* hexagonal PPdSc in P-62m, #189, (10-10)-oriented surface, slab thickness = 5.7 Å: PET-OMAD-S (machine-learned potential) surface energy 1.7 J/m²